{"formula": "orthorhombic CaY2Te3", "sg": "Immm, #71", "xc": "DFT (r2SCAN)", "contrast of the reflectance between polarisations at 555 nm [points]": 2}
{"formula": "Mo3O7F2", "sg": "Ama2", "xc": "DFT (r2SCAN)", "contrast of the reflectance between polarisations at 555 nm [points]": 13}
{"formula": "trigonal CaY3Te3I2", "sg": "P3m1, #156", "xc": "r2SCAN+rVV10", "contrast of the reflectance between polarisations at 555 nm [points]": 3}
{"formula": "trigonal Ge5Te6Cl8", "sg": "P-3, #147", "xc": "r2SCAN+rVV10", "contrast of the reflectance between polarisations at 555 nm [points]": 9}
{"formula": "MgHf2N3", "sg": "Immm", "xc": "DFT (r2SCAN)", "contrast of the reflectance between polarisations at 555 nm [points]": 60}
{"formula": "tetragonal Cs8Te", "sg": "I4/m, #87", "xc": "DFT (r2SCAN)", "contrast of the reflectance between polarisations at 555 nm [points]": 2}
{"formula": "tetragonal Ca2Th4P5", "sg": "I4/mmm, #139", "xc": "DFT (r2SCAN)", "contrast of the reflectance between polarisations at 555 nm [points]": 1}
{"formula": "monoclinic Lu5Zr2TiN8", "sg": "C2/m, #12", "case": "wavelength: 555, thickness: 200", "xc": "DFT (PBEsol)", "contrast of the reflectance between polarisations at 555 nm [points]": 1}
{"formula": "trigonal Mg9GaO8", "sg": "P-3m1, #164", "xc": "DFT (r2SCAN)", "contrast of the reflectance between polarisations at 555 nm [points]": 31}
{"formula": "trigonal PtAl3O6H2", "sg": "P-3m1, #164", "xc": "DFT (r2SCAN)", "contrast of the reflectance between polarisations at 555 nm [points]": 2}
{"formula": "rhombohedral K3Ba2Bi5O15", "sg": "R-3m, #166", "xc": "r2SCAN+rVV10", "contrast of the reflectance between polarisations at 555 nm [points]": 0}
{"formula": "Li2Ca3Sc4O8", "sg": "P-3m1", "xc": "DFT (r2SCAN)", "contrast of the reflectance between polarisations at 555 nm [points]": 1}